Computed values

1. As dangling bond (backed by one As, one Ga and one In) with added O near the interface of Al₂O₃ on As-terminated In₀.₅Ga₀.₅As(001), 0.9 Å deep in In₀.₅Ga₀.₅As, interface 1, top As-terminated In₀.₅Ga₀.₅As(001)/Al₂O₃ interface: DFT (r2SCAN) (remark: one site in one model; one charge is only metastable; a lower structure may be missing; the passivant also bonds to other atoms; the same calculation in HSE06 missed its lab check) trap energy E_T − E_V for the +1/0 transition, with respect to the In₀.₅Ga₀.₅As valence band -0.31 eV, trap energy E_T − E_V for the +1/-1 transition, with respect to the In₀.₅Ga₀.₅As valence band -0.73 eV, trap energy E_T − E_V for the 0/-1 transition, with respect to the In₀.₅Ga₀.₅As valence band -1.16 eV
2. 4H-carborundum [P6₃mc], S_C–N_C pair, 4H host, one h and one k site of the C sublattice, 0 charge state, spin-1/2, near-Cs symmetry: hybrid DFT (HSE06) (remark: probably depends on the cell's size) summed spin population Σρ(C) 0.29 electrons, summed spin population Σρ(N) 0.00 electrons, summed spin population Σρ(S) 0.02 electrons, summed spin population Σρ(Si) 0.68 electrons
3. gas-phase ligand exchange between HfH₃F and SiH₄ to form HfH₄ and SiH₃F: PBE0-D3(BJ)//ωB97X-D3(BJ) (remark: not checked against measurements; the saddle lies below the separated products) enthalpy of the singlet transition state relative to the separated reactants at 298 K 99.9 kJ/mol
4. 2H-molybdenum(IV) sulfide [P6₃/mmc], Hᵢ–Vac_Mo pair, 2H polytype, at the measured lattice, charge -3, Cs symmetry, local vibrational mode: the 2nd highest of 3, a bend or wag of H across its bond to S: DFT-PBEsol (remark: the structure may be metastable in r2SCAN) harmonic frequency ω 644 1/cm
5. β-gallia, Liᵢ–Be_Ga pair, most stable geometry for each charge state: DD-r2SCAN (remark: not checked against measurements) minimum principal component of the elastic dipole tensor for q = 0 (positive = expansive) -7.8 eV, middle principal value of the elastic dipole tensor P_ij at q = 0 (positive = expands the crystal) -1.3 eV, largest eigenvalue of the defect force-dipole tensor at charge 0 (positive when the defect expands the lattice) 9.4 eV
6. interstitial hydrogen in amorphous indium silicon zinc oxide (In:Si:Zn = 3:1:2), sample-averaged value: DD-PBE0 + transition-state theory with r2SCAN prefactors (remark: a learned potential made the glass; the activation energy is too high, to judge by measurements on In-Ga-Zn oxides) log10 of the defect diffusion coefficient in cm²/s for charge state +1 at 100 °C -17.6, log10 of the defect diffusion coefficient in cm²/s for charge state +1 at 200 °C -14.2, log10 of the defect diffusion coefficient in cm²/s for charge state +1 at 300 °C -12.0, log10 of the defect diffusion coefficient in cm²/s for charge state +1 at 400 °C -10.5
7. R-type WSi₂N₄ bilayer with AbBcBbA BcCaCcB stacking, layers pressed together at 1 GPa, registry given from bottom to top, anions as capital letters: DFT (LDA) (remark: not checked against measurements) theoretical band gap 1.85 eV
8. hydroxylated α-cristobalite SiO₂(101) (single silanols, 4.9 OH/nm²), band of the C-C stretch of CH bonded to two C and Ru (mixed with the bend of CH bonded to two C and Ru; scissor of CH2 bonded to C and Ru; one mode per cell) at the reacting site after the step O-H* + Ru(EtCp)(dmpd) → O-Ru(dmpd)* + EtCpH (dmpd = 2,4-dimethylpentadienyl), cell area 1.6 nm²: DFT-PBEsol (remark: not checked against measurements; the product may have lower forms; rough, from few k-points) in-plane IR intensity per cell (x + y) 7.6 km/mol
9. hydroxylated α-Al₂O₃(1-102) surface with 4.1 terminal and 4.1 bridging OH groups per nm², band of the O-H stretch of OH bonded to Al and Hf (the lower in wavenumber of 2 such; one mode per cell) at the reacting site after the step O-H* + HfCl4 → O-HfCl3* + HCl, cell area 1.2 nm²: r2SCAN+rVV10 (remark: such values missed their lab check in r2SCAN+rVV10; the product may have lower forms) harmonic frequency ω 3688 1/cm, fundamental frequency in the Morse oscillator model 3497 1/cm, vibrational wavenumber in the harmonic approximation with hydrogen exchanged for deuterium 2681 1/cm
10. CoAl (cobalt monoaluminide) [Pm-3m], relaxed [111] tensile loading at a fixed hydrostatic pressure of −2 GPa, stress and strain measured from equilibrium at that pressure: DFT (r2SCAN) (remark: run without spin, though a magnetic state lies lower at the highest stress) strain enthalpy at 15% tensile strain 187.5 meV per atom, strain enthalpy at 17.5% tensile strain 237.2 meV per atom, strain enthalpy at 20% tensile strain 288.4 meV per atom, strain enthalpy at 22.5% tensile strain 340.2 meV per atom, strain enthalpy at 25% tensile strain 392.1 meV per atom, strain enthalpy at 27.5% tensile strain 443.6 meV per atom
11. a-InGaZnO (In:Ga:Zn = 2:3:1), In atom (bonded to 5 O; to 6 O without the defect; 2.80 Å from the defect) at an O vacancy with one H 3.9 Å away (charge -1; as H on metal; the missing O was bonded to 1 In, 2 Ga and 1 Zn; the metals nearest to the vacant site are Zn at 1.5 Å, Ga at 1.8 Å, Ga at 2.1 Å, Zn at 2.6 Å and In at 3.6 Å): DFT (r2SCAN) (remark: such values missed their lab check, which had only other elements; a learned potential made the glass; metals trap two of the electrons, and in HSE06 such forms are almost never as stable as charge +1) ¹¹⁵In quadrupolar coupling constant C_Q 166 MHz, EFG asymmetry parameter η 0.22
12. MgO (magnesia), Hᵢ–Li_Mg pair, charge -1, spin 1/2, about C3v symmetry, nucleus: Mg with 6 O at 1.98 to 2.12 Å, 3.62 Å from the atom with the most spin, mean of 3 alike: PBEsol on HSE06 geometries (remark: this charge is never the stable one; the isotropic part lacks core polarization) ²⁵Mg isotropic hyperfine coupling constant -4.16 MHz, b(²⁵Mg) = (A∥ − a)/2 -0.34 MHz
13. Ge (germanium), C_Ge–C_Ge pair, total magnetic moment 1 μB for q = -1 and 0 μB for q = -2: HISS (remark: the spin is unsure; the pair isn't bound at some charges; such values missed their lab check) vertical photoionisation energy for electron release from charge state -2 0.34 eV, classical (Franck-Condon) emission energy for radiative hole capture at charge -2 0.72 eV
14. Ru(10-10) bearing 1.1 terrace F per nm², etch step *RuF3 + *F → RuF4(g) (the Ru is an adatom, and takes F from the terrace), 0.92 nm² surface cell: RPBE//r2SCAN+rVV10 (remark: not checked against measurements; its electronic state is in doubt; r2SCAN+rVV10's magnetism here may be an artefact; the initial surface has a lower form) ΔE_rxn (to adsorbed products) -0.17 eV, reaction energy to the most stable adsorbed product state found -0.30 eV
15. CHCHNH₂(ads) → CHCHNH(ads) + H(ads) on CoSi₂(110) with mixed Co/Si termination: rev-vdW-DF2 (remark: not checked against measurements) ΔE of reaction with adsorbates at infinite separation -0.48 eV
16. amorphous In-Zn mixed oxide with a molar In-to-Zn ratio of 2:1, In atom (bonded to 6 O at 2.05 to 2.52 Å), pristine, quenched model 5: HSE06 on r2SCAN geometries (remark: such values missed their lab check, which had only other elements; a learned potential made the glass) ¹¹⁵In quadrupolar coupling constant C_Q -196 MHz
17. TiN (titanium mononitride) [Fm-3m], Sbᵢ: DFT (r2SCAN) (remark: not checked against measurements; it pushes an atom of N off its site) E_sol(Sb) vs. bulk Sb 14.74 eV
18. SiMe2(NMe2)2 adsorbed on bare In0.5Ga0.5As(110), coverage 0.69 per nm², intact: r2SCAN+rVV10 (remark: the alloy is an ordered stand-in) adsorbate net charge from Bader analysis 0.05 e, vacuum-level change caused by the adsorbate -0.88 eV
19. Si(001)/SiO₂ system, Si dangling bond (backed by three Si, a centre of the Pb family) near the interface, 0.9 Å into the Si from interface 1, total charge 0, reaction: Si-F + H2O → Si-OH + HF: HISS (remark: one path at one site in one model; the reactants have a lower arrangement; not checked against measurements) E_TS − E_IS 0.98 eV
20. monoclinic HfO2 [P21/c], N on O's site next to interstitial Li, charge +1, spin 1/2, on the O site with 3 Hf at a mean 2.08 Å, about C1 symmetry, nucleus: Hf with 6 O at 2.07 to 2.23 Å, 1 N at 2.15 Å and 1 Li at 2.46 Å, 2.15 Å from the atom with the most spin: r2SCAN on HSE06 geometries (remark: this charge is never the stable one) ∫(ρ↑ − ρ↓) dV over the atom's Voronoi cell -0.007 electrons
21. pristine Mo(110), band of the rock of CH3 bonded to Mo and Si (the lower in wavenumber of 2 such; 3 modes per cell) at the reacting site before the step F* + SiMe3* → SiMe3F (earlier: SiMe3F dissociates at its bond to F), cell area 1.1 nm²: DFT-PBEsol (remark: such values missed their lab check in r2SCAN+rVV10) intensity-weighted band center in the harmonic approximation 717 1/cm
22. single In adatom on clean AlN(10-10): r2SCAN+rVV10 d_min(adatom–N) at the saddle point of the lowest-energy hopping path 2.28 Å, adatom height at the transition state of the easiest hop, relative to the clean surface's outermost atom 2.15 Å, Bader charge at the saddle point of the lowest-barrier hop 0.30 e, abs(m_s) of the adatom from Hirshfeld partitioning, saddle point of the lowest-barrier hop 0.34 μB
23. a-InGaZnO (In:Ga:Zn = 10:1:1), In atom (with a share of the trapped electrons; neighbours O at 2.07, 2.13 and 2.13 Å; H at 2.34 Å; nearest metal In at 2.97 Å; 1.66 Å from the defect) at an O vacancy with one H 3.6 Å away (charge -1; as H on metal; the missing O was bonded to 3 In and 1 Zn; the metals nearest to the vacant site are In at 1.7 Å, In at 2.0 Å, In at 2.3 Å, In at 3.5 Å and In at 3.9 Å): LAK on r2SCAN geometries (remark: such values missed their lab check, which had only other elements; a learned potential made the glass; it may ionize in a larger cell; metals trap two of the electrons, and in HSE06 such forms are almost never as stable as charge +1; the sign means little, as η is near 1) ¹¹⁵In quadrupolar coupling constant C_Q 202 MHz, EFG asymmetry parameter η 0.91
24. Si (elemental silicon), Crᵢ–Au_Si pair, charge +1, spin 1, about C3v symmetry, nucleus: Si with 4 Si at 2.34 to 2.41 Å and 1 Cr at 2.50 Å, 2.5 Å from the atom with the most spin, mean of 3 alike: DD-PBE0 on HSE06 geometries (remark: may be spin-contaminated; the isotropic part lacks core polarization) isotropic HFCC of ²⁹Si 19.3 MHz, b(²⁹Si) (A∥ = a + 2b) 2.40 MHz
25. second intermediate in the aqueous oxidation of the Ge-Si bond of Ge(OH)2F-SiH3 (a cluster model of SiGe) by peracetic acid, 3 further explicit waters, etchant at 1 mol/L, multistep oxidation; at this point: with the bond whole: ωB97M-V/SMD//B3LYP-D4 bond order (Wiberg) of the Ge–Si linkage to the departing fragment 0.74, IAO charge on the central Ge atom 1.27 e, charge of the departing Si atom in the intrinsic atomic orbital basis 0.62 e
26. amorphous Ga-Zn mixed oxide with a molar Ga-to-Zn ratio of 1:1, O atom (bonded to 2 Ga and 1 Zn; 2.04 Å from the defect) at an O vacancy (charge +2; the missing O was bonded to 2 Ga and 1 Zn; nearest metals Ga at 2.0 Å, Ga at 2.1 Å, Zn at 2.1 Å, Ga at 2.2 Å and Ga at 3.2 Å): DFT (r2SCAN) (remark: such values missed their lab check; a learned potential made the glass; includes a lasting rearrangement of the glass) ¹⁷O quadrupole coupling C_Q (eQV_zz/h) 5.84 MHz, EFG asymmetry parameter η 0.39
27. a shorted capacitor of polar (Pca21) Hf0.5Zr0.5O2 (001) between Ti-ended TiN(111) electrodes, 8 cation planes thick, ordered alloy, rock-salt TiN strained to fit the film, abrupt single-domain model, polarization counted from cubic fluorite, with Zr in place of all the outermost cations at its top interface, polarized toward the top interface: PBEsol on r2SCAN+rVV10 geometries (remark: the same calculation in HSE06 missed its lab check; electrons in the film probably pin an interface's barrier) electron barrier Φ_e at the interface with negative bound polarization charge 0.70 eV, E_C − E_F at the interface that the polarisation points towards 0.32 eV, p-type Schottky barrier with polarisation pointing away from the interface 3.33 eV, Φ_p (P pointing toward the interface) 3.71 eV
28. amorphous InGaZnO4 with 6.9 OH per nm², band of the O-H stretch of hydrogen-bonded OH bonded to Ga and In (one mode per cell) at the reacting site before the step O-ZrCl3* + H2O → O-ZrCl2(OH)* + HCl (earlier: ZrCl4 binds at O-H and loses Cl as HCl), 1.2 nm² cell: r2SCAN+rVV10 (remark: such values missed their lab check in r2SCAN+rVV10; one small patch, and a learned potential made the glass; other bonds also changed, which the equation doesn't show; rough for a hydrogen-bonded group) fundamental frequency in the Morse oscillator model 3111 1/cm
29. gas-phase proton-transfer reaction Pt(NH₂)₃F₃ + NH₃ → Pt(NH₂)₄F₂ + HF: transition-state theory with Eckart tunneling on PW6B95-D3(BJ)//ωB97X-D3(BJ) (remark: the same calculation in ωB97M-V missed its lab check on rates; spin-contaminated; part of the path wasn't followed, so the barrier may be higher) log10 of the high-pressure-limit rate constant (cm³ molecule⁻¹ s⁻¹) at 100 °C -23.5, log10 of the high-pressure-limit rate constant (cm³ molecule⁻¹ s⁻¹) at 200 °C -21.7, log10 of the high-pressure-limit rate constant (cm³ molecule⁻¹ s⁻¹) at 300 °C -20.4, log10 of the high-pressure-limit rate constant (cm³ molecule⁻¹ s⁻¹) at 400 °C -19.6
30. B₂H₆ on an unsupported h-BN monolayer, molecular adsorption, coverage 0.74 nm⁻²: r2SCAN+rVV10 shortest nonbonded H···B distance between adsorbate H and surface B 2.56 Å, largest-magnitude change in B-H bond length on adsorption (signed) -0.004 Å
31. vapor-phase conversion of RhCl₃ to Rh(N(CH₃)₂)Cl₂ by protonolysis with HN(CH₃)₂ (byproduct HCl): transition-state theory with Eckart tunneling on r2SCAN-D4//ωB97X-D3(BJ) (remark: the same calculation in ωB97M-V missed its lab check on rates; a ground state's spin is unsure; needs a change of spin, so may be far slower; overstated, as the saddle lies below the reactants; the pair may be trapped as a complex) log10 of the high-pressure-limit rate constant (cm³ molecule⁻¹ s⁻¹) for the singlet pathway at 100 °C -9.4, log10 of the high-pressure-limit rate constant (cm³ molecule⁻¹ s⁻¹) for the singlet pathway at 200 °C -9.6, log10 of the high-pressure-limit rate constant (cm³ molecule⁻¹ s⁻¹) for the singlet pathway at 300 °C -10.1, log10 of the high-pressure-limit rate constant (cm³ molecule⁻¹ s⁻¹) for the singlet pathway at 400 °C -10.6
32. reaction TiCpCl3* + H* → TiCpCl2* + HCl* on Al-terminated Al3Ti(110) precovered with 17.1 H per nm², surface cell area 1.4 nm²: optB88-vdW//rev-vdW-DF2 (remark: the same calculation in rev-vdW-DF2 missed its lab check on clean surfaces' barriers; the layer rearranges into a higher form than its reference, and a lower one may exist; the search may have missed a lower arrangement of the layer; the clean surface's value is doubtful; it binds differently on the clean surface) change in apparent activation energy relative to the clean surface, both measured from the gas phase 1.29 eV